First-principles data

Calculations on the reactant complex of the gas-phase oxidative addition Ir(EtCp)(CO) + HCl → IrH(EtCp)Cl(CO) (triplet) with ωB97X-D3(BJ) yield a relative entropy at 298 K and 1 bar (vs. separated reactants) of -124.1 J/(mol K), a Hirshfeld group charge Q of the atoms originating from the first reactant of 0.10 e and a N$_α$ − N$_β$ on the first reactant fragment of 1.82. With ωB97X-D3(BJ), we obtain for the initial complex of TaH$_2$Br$_3$ with AlH$_3$ on the gas-phase ligand-exchange pathway to TaH$_3$Br$_2$ + AlH$_2$Br (total electron spin 0) a relative entropy at 298 K and 1 bar (vs. separated reactants) of -151.8 J/(mol K), a r_Ta–Al (extra reactant–reactant bond) of 2.84 Å, a bond order (Mayer) of the additional Ta···Al bonding interaction between the reactants of 0.38, a r_H–Al (extra reactant–reactant bond) of 1.75 Å, a bond order (Mayer) of the additional H···Al bonding interaction between the reactants of 0.36 and a Hirshfeld group charge Q of the atoms originating from the first reactant of 0.02 e. With ωB97X-D3(BJ), we obtain for the reactant complex of the gas-phase ligand exchange MoO2F2 + Al(N(CH3)2)3 → MoO2(N(CH3)2)F + Al(N(CH3)2)2F (singlet) a relative entropy at 298 K and 1 bar (vs. separated reactants) of -191.1 J/(mol K), a r_O–Al (extra reactant–reactant bond) of 1.86 Å, a bond order (Mayer) of the additional O···Al bonding interaction between the reactants of 0.65 and a Hirshfeld group charge Q of the atoms originating from the first reactant of -0.08 e. Calculations on the reactant complex of the gas-phase protolysis BBr3 + CH3CH(CH3)OH → BBr2OCH(CH3)2 + HBr (singlet) with ωB97X-D3(BJ) yield a relative entropy at 298 K and 1 bar (vs. separated reactants) of -173.6 J/(mol K) and a Hirshfeld group charge Q of the atoms originating from the first reactant of -0.39 e. With ωB97X-D3(BJ), we obtain for the reactant complex of the gas-phase insertion SiH(N(CH3)2)3 + GeH2 → CH3N(CH3)Si(GeH3)(N(CH3)2)N(CH3)CH3 (singlet) a relative entropy at 298 K and 1 bar (vs. separated reactants) of -177.8 J/(mol K), a r_N–Ge (extra reactant–reactant bond) of 2.15 Å, a bond order (Mayer) of the additional N···Ge bonding interaction between the reactants of 0.47 and a Hirshfeld group charge Q of the atoms originating from the first reactant of 0.25 e. Calculations on the product complex of the gas-phase ligand exchange Rh(acac)(cod) + SiH2I2 → Rh(cod)I + SiH2IOC(CH3)(CHC(CH3)(O)) (singlet; acac: acetylacetonate, cod: 1,5-cyclooctadiene) with ωB97X-D3(BJ) yield a relative entropy at 298 K and 1 bar (vs. separated reactants) of -186.3 J/(mol K), a r_Rh–I (extra reactant–reactant bond) of 2.68 Å, a bond order (Mayer) of the additional Rh···I bonding interaction between the reactants of 0.54 and a Hirshfeld group charge Q of the atoms originating from the first reactant of 0.24 e. With ωB97X-D3(BJ), we obtain for the product complex of the gas-phase silylation Sc(Me-amd)Cp2 + SiH4 → Sc(SiH3)Cp2 + HMe-amd (singlet; HMe-amd: N,N'-dimethylacetamidine, Me-amd: N,N'-dimethylacetamidinate) a relative entropy at 298 K and 1 bar (vs. separated reactants) of -164.3 J/(mol K) and a Hirshfeld group charge Q of the atoms originating from the first reactant of 0.21 e. With ωB97X-D3(BJ), we obtain for the post-reaction complex of the gas-phase protolysis Co(CH$_2$CHCH$_2$)(CO)$_3$ + H$_2$O$_2$ → Co(OOH)(CO)$_3$ + CH$_3$CHCH$_2$ (total electron spin 0) a relative entropy at 298 K and 1 bar (vs. separated reactants) of -149.8 J/(mol K) and a Hirshfeld group charge Q of the atoms originating from the first reactant of 0.23 e. Calculations on the reactant complex for gas-phase oxidative addition of HBr to Rh(CH$_2$CHCH$_2$)(CO) to give RhH(CH$_2$CHCH$_2$)Br(CO) (total electron spin 0) with ωB97X-D3(BJ) yield a relative entropy at 298 K and 1 bar (vs. separated reactants) of -133.2 J/(mol K) and a Hirshfeld group charge Q of the atoms originating from the first reactant of -0.17 e. Calculations on the encounter complex in the gas-phase protolytic reaction of Nb(NH$_2$)$_2$F$_3$ with NH$_3$ yielding Nb(NH$_2$)$_3$F$_2$ and HF (total electron spin 0) with ωB97X-D3(BJ) yield a relative entropy at 298 K and 1 bar (vs. separated reactants) of -140.7 J/(mol K) and a Hirshfeld group charge Q of the atoms originating from the first reactant of -0.22 e. With ωB97X-D3(BJ), we obtain for the reactant complex of the gas-phase insertion NiCl2 + SiHCl → Ni(SiHCl2)Cl (triplet) a relative entropy at 298 K and 1 bar (vs. separated reactants) of -142.9 J/(mol K), a r_Ni–Cl (extra reactant–reactant bond) of 2.25 Å, a bond order (Mayer) of the additional Ni···Cl bonding interaction between the reactants of 0.63, a Hirshfeld group charge Q of the atoms originating from the first reactant of 0.04 e and a N$_α$ − N$_β$ on the first reactant fragment of 1.92. Calculations on the product complex of the gas-phase protolysis Rh(MeCp)(chd) + N2H4 → Rh(NH2NH)(chd) + MeCpH (singlet; MeCpH: 1-methylcyclopentadiene, chd: 1,3-cyclohexadiene) with ωB97X-D3(BJ) yield a relative entropy at 298 K and 1 bar (vs. separated reactants) of -182.6 J/(mol K) and a Hirshfeld group charge Q of the atoms originating from the first reactant of 0.02 e. Calculations on the reactant complex of the gas-phase protolysis MoH2(EtCp)2 + CH3OH → MoH(CH3O)(EtCp)2 + H2 (total electron spin 0) with ωB97X-D3(BJ) yield a relative entropy at 298 K and 1 bar (vs. separated reactants) of -152.0 J/(mol K) and a Hirshfeld group charge Q of the atoms originating from the first reactant of 0.07 e. Calculations on an intermediate species in the vapor-phase ligand exchange of YCl$_3$ with AlI$_3$ producing YCl$_2$I and AlClI$_2$ (singlet, with both the reactant and the product bonds) with ωB97X-D3(BJ) yield a relative entropy at 298 K and 1 bar (vs. separated reactants) of -174.3 J/(mol K), a r_Y–I (extra reactant–reactant bond) of 3.01 Å, a bond order (Mayer) of the additional Y···I bonding interaction between the reactants of 0.53 and a Hirshfeld group charge Q of the atoms originating from the first reactant of -0.18 e. Calculations on the product complex of the gas-phase protolysis RhCp(CO)2 + PH3 → Rh(PH2)(CO)2 + CpH (total electron spin 0) with ωB97X-D3(BJ) yield a relative entropy at 298 K and 1 bar (vs. separated reactants) of -163.9 J/(mol K) and a Hirshfeld group charge Q of the atoms originating from the first reactant of 0.18 e. Calculations on the product complex of the gas-phase abstraction Al(CH3CH(CH3)O)(CH3)2 + O → Al(CH3CH(CH3)O)(CH2)(CH3) + OH (triplet) with ωB97X-D3(BJ) yield a relative entropy at 298 K and 1 bar (vs. separated reactants) of -116.2 J/(mol K), a r_Al–O (extra reactant–reactant bond) of 1.72 Å, a bond order (Mayer) of the additional Al···O bonding interaction between the reactants of 1.17, a Hirshfeld group charge Q of the atoms originating from the first reactant of 0.42 e and a N$_α$ − N$_β$ on the first reactant fragment of 1.96. Calculations on the reactant complex of the gas-phase ligand exchange RhH2Cl + SiH4 → RhH3 + SiH3Cl (singlet) with ωB97X-D3(BJ) yield a relative entropy at 298 K and 1 bar (vs. separated reactants) of -128.7 J/(mol K), a r_Rh–Si (extra reactant–reactant bond) of 2.37 Å, a bond order (Mayer) of the additional Rh···Si bonding interaction between the reactants of 0.71 and a Hirshfeld group charge Q of the atoms originating from the first reactant of -0.03 e. With ωB97X-D3(BJ), we obtain for the initial complex of TaHCl$_4$ with AlH$_3$ on the gas-phase ligand-exchange pathway to TaH$_2$Cl$_3$ + AlH$_2$Cl (total electron spin 0) a relative entropy at 298 K and 1 bar (vs. separated reactants) of -158.2 J/(mol K), a r_Ta–Al (extra reactant–reactant bond) of 2.85 Å, a bond order (Mayer) of the additional Ta···Al bonding interaction between the reactants of 0.38, a r_H–Al (extra reactant–reactant bond) of 1.72 Å, a bond order (Mayer) of the additional H···Al bonding interaction between the reactants of 0.41 and a Hirshfeld group charge Q of the atoms originating from the first reactant of 0.02 e. Calculations on the reactant complex of the gas-phase abstraction Ru(cymene)(chd) + OH → Ru(cyclo[C(CH(CH2)(CH3))CHCHC(CH3)CHCH])(chd) + H2O (doublet; chd: 1,3-cyclohexadiene, cymene: p-cymene) with ωB97X-D3(BJ) yield a relative entropy at 298 K and 1 bar (vs. separated reactants) of -105.2 J/(mol K), a r_Ru–O (extra reactant–reactant bond) of 1.95 Å, a bond order (Mayer) of the additional Ru···O bonding interaction between the reactants of 0.82, a Hirshfeld group charge Q of the atoms originating from the first reactant of 0.31 e and a N$_α$ − N$_β$ on the first reactant fragment of 0.96. Calculations on the initial complex of CoCl$_2$ with SiH$_2$I$_2$ on the gas-phase ligand-exchange pathway to CoClI + SiH$_2$ClI (quartet state) with ωB97X-D3(BJ) yield a relative entropy at 298 K and 1 bar (vs. separated reactants) of -147.5 J/(mol K), a r_Co–I (extra reactant–reactant bond) of 2.79 Å, a bond order (Mayer) of the additional Co···I bonding interaction between the reactants of 0.37, a Hirshfeld group charge Q of the atoms originating from the first reactant of -0.42 e and a N$_α$ − N$_β$ on the first reactant fragment of 2.87. Calculations on the encounter complex in the gas-phase protolytic reaction of Mo(NH$_2$)$_2$Cl$_2$ with NH$_3$ yielding Mo(NH$_2$)$_3$Cl and HCl (on the triplet surface) with ωB97X-D3(BJ) yield a relative entropy at 298 K and 1 bar (vs. separated reactants) of -156.8 J/(mol K), a Hirshfeld group charge Q of the atoms originating from the first reactant of -0.29 e and a N$_α$ − N$_β$ on the first reactant fragment of 1.98.